Calculated properties

DFT-r2SCAN predicts that Mg2Sc3CrS8 (R-3m, no. 166) has a max. phonon frequency of 415 cm-1, a highest Γ-point LO phonon wavenumber of 415 cm-1, a mean vibrational frequency of 237 cm-1, a Debye temperature from the first moment of the phonon density of states of 454 K, a maximum phonon gap width Δω_max of 0 cm-1 and a zero-point energy (ZPE) of 44.0 meV atom⁻¹.

HSE06+SOC gives positive charge carriers (holes) in Ba3In4O9 (R32, no. 155) a maximum power factor per unit relaxation time (PF/τ) at 300 K of 29 ×10¹⁰ W/(m K² s), a maximum power factor per unit relaxation time (PF/τ) at 600 K of 33 ×10¹⁰ W/(m K² s) and a maximum power factor per unit relaxation time (PF/τ) at 900 K of 37 ×10¹⁰ W/(m K² s).

DFT-r2SCAN predicts that okayamalite (Ca2SiB2O7) has a second-order elastic constant C11 of 315 GPa, a second-order elastic constant C12 of 107 GPa, a second-order elastic constant C13 of 78.5 GPa, a second-order elastic constant C33 of 254 GPa, a second-order elastic constant C44 of 78.9 GPa and a second-order elastic constant C66 of 113 GPa.

HSE06+SOC gives SrIr2Ge2 (I4/mmm, no. 139) a ratio of a-axis electrical conductivity to relaxation time at 300 K without doping of 290 ×10¹⁸ per Ω m s, a ratio of a-axis electrical conductivity to relaxation time at 600 K without doping of 290 ×10¹⁸ per Ω m s, a ratio of a-axis electrical conductivity to relaxation time at 900 K without doping of 290 ×10¹⁸ per Ω m s, a conductivity-to-relaxation-time ratio (undoped, c direction, 300 K) of 560 ×10¹⁸ per Ω m s, a conductivity-to-relaxation-time ratio (undoped, c direction, 600 K) of 560 ×10¹⁸ per Ω m s and a conductivity-to-relaxation-time ratio (undoped, c direction, 900 K) of 560 ×10¹⁸ per Ω m s.

DFT-r2SCAN predicts that CuBe2GaSe4 (I-42m) has a √⟨u_c²⟩ of Se at 298 K of 0.084 Å and a Se RMS displacement ⊥ c at 298 K of 0.083 Å.

HSE06+SOC gives positive charge carriers (holes) in BaAgVS4 (P21/m, no. 11) a maximum power factor per unit relaxation time (PF/τ) at 300 K of 11 ×10¹⁰ W/(m K² s), a maximum power factor per unit relaxation time (PF/τ) at 600 K of 25 ×10¹⁰ W/(m K² s) and a maximum power factor per unit relaxation time (PF/τ) at 900 K of 34 ×10¹⁰ W/(m K² s).

HSE06+SOC predicts that positive charge carriers (holes) in Cs2SiP2 (Ibam, no. 72) has a maximum power factor per unit relaxation time (PF/τ) at 300 K of 4.8 ×10¹⁰ W/(m K² s), a maximum power factor per unit relaxation time (PF/τ) at 600 K of 14 ×10¹⁰ W/(m K² s) and a maximum power factor per unit relaxation time (PF/τ) at 900 K of 21 ×10¹⁰ W/(m K² s).

r2SCAN and r2SCAN+rVV10 gives Cu2InGaTe2Se2 (C2) a static εr of 13.7.

r2SCAN+SOC predicts that conduction electrons in BiAlF6 (R-3, no. 148) (remark: The electrons are so heavy that they may hop rather than move in bands, which the calculation assumes) has a thermopower at 900 K for a doping level of 1e+18 cm⁻³ of -832 uV/K, a thermopower at 900 K for a doping level of 1e+19 cm⁻³ of -633 uV/K, a thermopower at 900 K for a doping level of 1e+20 cm⁻³ of -434 uV/K and a thermopower at 900 K for a doping level of 1e+21 cm⁻³ of -232 uV/K.

r2SCAN and HSE06 gives Sr2YCu2AlO7 (Ima2, no. 46) a second-order elastic constant C11 of 173 GPa, a second-order elastic constant C12 of 74.8 GPa, a second-order elastic constant C13 of 71.2 GPa, a second-order elastic constant C22 of 252 GPa, a second-order elastic constant C23 of 90.2 GPa and a second-order elastic constant C33 of 277 GPa.

DFT-r2SCAN gives K4Be3O5 (C2/c, no. 15) (at 300 K) an a-axis phonon thermal conductivity κph of 0.92 W/(m K), a lattice thermal conductivity along the b axis of 3.2 W/(m K) and a LTC along the c-axis of 1.0 W/(m K).

DFT-r2SCAN gives Li2MnSnS4 (Pc, no. 7) a mean Li on-site force constant of 44 N/m, a mean Mn on-site force constant of 112 N/m, a mean Sn on-site force constant of 238 N/m and a mean S on-site force constant of 122 N/m.

HSE06+SOC gives conduction electrons in Ba2VO2F5 (P-1, no. 2) (remark: The electrons are so heavy that they may hop rather than move in bands, which the calculation assumes) a thermopower at 300 K for a doping level of 1e+18 cm⁻³ of -778 uV/K, a thermopower at 300 K for a doping level of 1e+19 cm⁻³ of -579 uV/K, a thermopower at 300 K for a doping level of 1e+20 cm⁻³ of -380 uV/K and a thermopower at 300 K for a doping level of 1e+21 cm⁻³ of -176 uV/K.

DFT-r2SCAN gives CaGaO(BO3) (Ccc2, no. 37) a 1D u_rms(Ca) at 298 K of 0.090 Å, a 1D u_rms(Ga) at 298 K of 0.083 Å, a 1D u_rms(B) at 298 K of 0.091 Å and a 1D u_rms(O) at 298 K of 0.106 Å.

r2SCAN+rVV10 gives Au3NbTe4 (P-43m, no. 215) (remark: without LO-TO splitting) a highest optical phonon frequency at Γ of 225 cm-1.

DFT-r2SCAN gives Fe3Co4Al (P4/mmm, no. 123) an a-axis thermal pressure coefficient at 300 K of 5.0 MPa/K, a thermal pressure coefficient along the b axis at 300 K of 5.0 MPa/K and a ∂Pc/∂T at constant strain at 300 K of 5.0 MPa/K.